Calculated properties

At the r²SCAN+rVV10 level, hexagonal 2H-MoSe2 (P63/mmc) with Mo sites 4.17% occupied by V (6.7×10²⁰ dopants/cm³) (bulk layered host, neutral dopant superlattice, pristine r2SCAN+rVV10 lattice constants, dopant site symmetry -6m2) (remark: not checked against measurements) shows a mean nearest-neighbour distance of vanadium of 2.479 Å, a deviation of the vanadium position from the ideal site of 0.00 Å and a ⟨d_NN⟩ of the replaced atom in the pure host of 2.530 Å.